Computed values

compound; case; theory; remark; result
a-GaZnO (Ga:Zn = 1:5); "O atom (bonded to 2 Ga and 2 Zn; 3.12 Å from the defect) at an O vacancy (charge 0; the missing O was bonded to 4 Zn; nearest metals Zn at 1.6 Å, Zn at 1.7 Å, Zn at 1.7 Å, Zn at 1.9 Å and Zn at 3.7 Å)"; LAK on r²SCAN geometries; "such values missed their lab check; a learned potential made the glass"; ¹⁷O quadrupole coupling constant (C_Q) 2.24 MHz
TiCl₄* on rutile TiO₂(110) chlorinated with 2.6 on-top and 2.6 bridging Cl per nm²; intact molecule, surface coverage 0.87 nm^-2; RPBE-D3//r²SCAN+rVV10; "not checked against measurements; depends on the slab's thickness"; ΔE_ads (negative means binding) -0.35 eV